| Formula | Symmetry | System | Method | Remark | Result |
|---|---|---|---|---|---|
| pristine m-HfO₂(1̄11) surface | - | band of the umbrella of CH3 bonded to Si (3 modes per cell) at the reacting site after the step SiMe3Cl → SiMe3* + Cl*, 1.3 nm² cell | rev-vdW-DF2 | such values missed their lab check in r2SCAN+rVV10; the product may have lower forms | ω_harm (intensity-weighted mean) 1235 cm⁻¹ |
| a free-standing (-111) film of 6 cation layers cut from monoclinic (P21/c) HfO2 | - | 2×1 cell, bare, doped with 2 Y for Hf and 1 O vacancy per 87 Å² cell, dopants in the outermost cation layer | r²SCAN+rVV10 | not checked against measurements | average bond-vector change from doping in cation layer 1, counting from the doped side 0.27 angstrom; average bond-vector change from doping in cation layer 2, counting from the doped side 0.06 angstrom; average bond-vector change from doping in cation layer 3, counting from the doped side 0.02 angstrom; average bond-vector change from doping in cation layer 4, counting from the doped side 0.01 angstrom; average bond-vector change from doping in cation layer 5, counting from the doped side 0.01 angstrom; average bond-vector change from doping in cation layer 6, counting from the doped side 0.01 angstrom |
| α-cristobalite SiO2(101) with 4.9 single silanols per nm² | - | reaction O-Mn(EtCp)* + N2H4 → O-Mn(NHNH2)* + EtCpH (co-reactant's ligand exchange; following O-H* + Mn(EtCp)2 → O-Mn(EtCp)* + EtCpH; the grafted Mn is bonded to one O and one OH of the surface), 1.63 nm² cell | transition-state theory on RPBE//r²SCAN+rVV10 | r2SCAN+rVV10 missed its lab check on barriers | decadic logarithm of the rate per available site in 1/s, from the gas phase over the barrier, at 1 Torr and 100 °C -6.3; decadic logarithm of the rate per available site in 1/s, from the gas phase over the barrier, at 1 Torr and 200 °C -4.8; decadic logarithm of the rate per available site in 1/s, from the gas phase over the barrier, at 1 Torr and 300 °C -3.9; decadic logarithm of the rate per available site in 1/s, from the gas phase over the barrier, at 1 Torr and 400 °C -3.2; log10 of the surface reaction rate constant in s⁻¹, starting from the adsorbed state, at 100 °C 1.6; log10 of the surface reaction rate constant in s⁻¹, starting from the adsorbed state, at 200 °C 3.8 |
| Mo(CH2CHCH2)Cp(CO)2 adsorbed on Mo(321) precovered with 10.8 H per nm² | - | 1.67 nm² cell | optB88-vdW//rev-vdW-DF2 | the same calculation in rev-vdW-DF2 missed its lab check on clean surfaces; an adsorbate's ring lies on the surface, and has nearly left its metal; an adsorbed state may be short-lived | change in adsorption energy relative to the clean surface (positive = weaker binding) 2.87 eV |
| wurtzite AlN | - | Sr_Al defect, charge +1, spin 1, about Cs symmetry | DD-PBE0 on HSE06 geometries | - | spin population summed over all Al atoms 0.00 electrons; spin population summed over all N atoms 1.90 electrons; spin population summed over all Sr atoms 0.11 electrons |
| TiSi | Pnma | Pd_Si defect | RPBE on r²SCAN geometries | not checked against measurements | solution energy of Pd relative to bulk Pd and bulk Si 1.04 eV |